We ran r2SCAN+rVV10 + harmonic transition-state theory on rescaled rev-vdW-DF2 geometries and vibrations on near-surface outward diffusion of atomic H in the Al-terminated Al3Ti(110) slab (0–2.15 Å → surface step for the most weakly bound of 10.0 H nm⁻² (7/cell), between the most stable sites of each, other adatoms on the surface, no tunneling) (remark: not checked against measurements) and found that its base-10 logarithm of the rate constant in s⁻¹ at 200 °C is 11.6, its base-10 logarithm of the rate constant in s⁻¹ at 300 °C is 11.8 and its base-10 logarithm of the rate constant in s⁻¹ at 400 °C is 12.0. We ran HSE06 ΔSCF on r2SCAN+rVV10 geometries on a surface C atom (bonded to 3 C, and to Si of the adsorbate; 0.2 Å above the adsorbate-free surface's top heavy atom) beside reacted SiMe3Cl (split into C2H6ClSi (on C) and CH3 (on C)) on bare diamond(100) with an (2×1) reconstruction of symmetric dimers (surface coverage 0.99 nm⁻²) (remark: its lab check passed, but had no case like this; other products may be lower) and found that its C 1s BE (vs. E_vac of the adsorbate-free surface, one-point calibration to experiment) is 290.33 eV and its ΔBE(C 1s) vs. the substrate peak is -0.67 eV.